{"formula": "AuSi₂N₃", "sg": "Cmc2₁", "case": "-1.2% biaxial strain in the (100) plane", "xc": "PET-OMat-S+D3(BJ) (machine-learned potential)", "total energy per atom referenced to zero strain [meV per atom]": 3.571, "average in-plane normal stress (+ tensile, − compressive) [GPa]": -4.356}
{"formula": "Tl2NiGaF7", "sg": "Imma", "xc": "r2SCAN", "magnetic moment [μ_B/atom]": 0.00}